{"compound": "Cu(111) with adsorbed SiH3", "method": "r2SCAN+rVV10//rev-vdW-DF2", "remark": "the same calculation in rev-vdW-DF2 missed its lab check", "ΔE_form (ref. SiH4(g) and H2(g)) [eV]": -0.80}
{"compound": "OH-terminated amorphous SiO2 (4.1 OH nm⁻²)", "system": "F atom (bonded to Si of the surface; accepting an H bond from O) of reacted XeF2 (split into FXe (on O) and F (on Si)), coverage = 0.69/nm2", "method": "r2SCAN on r2SCAN+rVV10 geometries", "remark": "one small patch, and a learned potential made the glass; the surface is metastable, as it has a lower form; other products may be lower", "Bader atomic charge q(F) in the electronic ground state [e]": -0.85, "Bader charge on F in the core-hole state, including the charge of the hole [e]": -0.03, "extra electrons in the adsorbate's Bader volumes with the core hole relative to the ground state (overestimate of charge transfer)": 0.14}
{"compound": "gas-phase addition MoO2(acac)2 + H2 → Mo(acac)2(OH)2", "system": "acac: acetylacetonate", "method": "PBE0-D3(BJ)//ωB97X-D3(BJ)", "remark": "not checked against measurements", "activation enthalpy at 298 K relative to the separated reactants on the singlet surface [kJ/mol]": 161.1}
{"compound": "bulk GaF3", "space_group": "R-3c", "system": "etch reaction GaF3(s) + 2 H(Me2amd)(g) → GaF(Me2amd)2(g) + 2 HF(g) (Me2amd = N,N'-dimethylacetamidinate)", "method": "HSE06-D3(BJ)//r2SCAN+rVV10", "remark": "only r2SCAN+rVV10 has a lab check's verdict", "overall reaction energy per atom removed [eV]": 1.98}
{"compound": "Mo (molybdenum)", "space_group": "Im-3m", "system": "free-standing (111) slab, 0.73 nm thick,, 8-atomic-layer slab, ordered N adsorption on the top side at a coverage of 5.8 × 10¹⁴ atoms/cm²", "method": "DFT-r2SCAN", "N height above the topmost atom of the film [Å]": 0.24, "shortest N(ads)–Mo interatomic distance [Å]": 1.94}
{"compound": "dissociation of adsorbed C2H2 into CHC* and H* on Al-terminated θ-CuAl2(001)", "method": "harmonic transition-state theory on rev-vdW-DF2", "remark": "this method missed its lab check on barriers; the surface itself rearranges", "log10 of the site-normalized backward rate constant in s⁻¹ at unit coverages, 300 °C": 7.7}
{"compound": "the reaction AlH(CH3)2* → AlH(CH3)* + CH3* on Al-terminated Al3Ta(110)", "method": "rev-vdW-DF2", "Al-C bond length in the transition state (breaking bond) [Å]": 3.59, "TS imaginary mode frequency with a frozen slab (absolute value) [cm^-1]": 34, "net atomic Bader charges summed over the adsorbate in the transition state [e]": -1.14, "zero-point energy correction to the forward activation energy [eV]": -0.05}
{"compound": "clean (100) surface of TiN", "system": "reaction [CH3O]* + Ru(dmbd)(CO)3 → [CH3O]Ru(dmbd)(CO)2* + CO (Ru(dmbd)(CO)3 = tricarbonyl(2,3-dimethylbutadiene)ruthenium) at a full inhibitor layer of trimethoxy(propyl)silane (bound by Si(nPr)(OMe)3 → SiC5H13O2* + CH3O*; 1.7 per nm²), 1.78 nm² supercell", "method": "rev-vdW-DF2//r2SCAN+rVV10", "remark": "not checked against measurements", "transition-state energy relative to the separated reactants [eV]": 2.13, "ΔE_rxn (separated reactants → adsorbed products) [eV]": 1.31, "reaction energy including product desorption, relative to the separated reactants [eV]": 1.34}
{"compound": "gallium zinc oxide (amorphous, 5 Ga per 1 Zn)", "system": "O atom (bonded to 4 Ga; 3.10 Å from the defect) at interstitial H (charge +1; as a hydroxyl; nearest metals Ga at 2.3 Å, Ga at 2.4 Å, Zn at 2.4 Å, Ga at 2.7 Å and Ga at 2.8 Å)", "method": "LAK on r2SCAN geometries", "remark": "such values missed their lab check; a learned potential made the glass", "nuclear quadrupole coupling constant C_Q of ¹⁷O [MHz]": 2.48}
{"compound": "TiSi2 (titanium disilicide)", "space_group": "Fddd", "system": "(011) face, outer planes as cut: Si2/Si2/Ti2/Si2 at depths of 0.0/1.0/2.0/3.0 Å, axes: 4.8 × 8.3 × 8.5 Å", "method": "RPBE//rev-vdW-DF2", "remark": "not checked against measurements", "surface energy γ (at mid-range chemical potentials) [J/m²]": 1.76}
{"compound": "monoclinic (P21/c) HfO2 with Eu on 6.25% of the cation sites and compensating vacancies on 1.56% of the O sites", "system": "stress-free, one quasi-random Hf30Eu2O63 cell", "method": "r2SCAN+rVV10", "remark": "not checked against measurements", "mean electronic dielectric constant": 4.52}
{"compound": "OH-covered Cu2O(100) (5.6 bridging OH per nm²), a model for native Cu oxide", "system": "reaction O-H* + MoO2Br2 → O-MoOBr2(OH)*, 1.43 nm² supercell", "method": "r2SCAN+rVV10", "atoms-in-molecules (AIM) charge of the reacting H atom at the transition state [e]": 0.61, "atoms-in-molecules (AIM) charge of the reacting Mo atom at the transition state [e]": 2.20}